Simulation summary

Compound, System, Theory, Formation energy [eV]
α-boron trioxide, "neutral F interstitial, B-rich limit, 45-atom supercell", PBEsol, 0.9